Simulation summary

The Si-O pair (Si on Cu's site and interstitial O) in cubic Cu (copper) (Fm3̄m) (supercell of 108 sites, d_pair = 1.67 Å, no host neighbors in common, CN(O–Cu) = 4) was studied in r²SCAN, where its d_min(O-Cu) equals 2.04 Å.